Simulation summary

Crystal	Case	Theory	Remark	Areal energy barrier for rigid domain-wall motion by one step [mJ/m²]
(11-20) 180° domain wall in R3c LiTaO3	the Y wall	HSE06 on r2SCAN+rVV10 geometries	not checked against measurements	19.9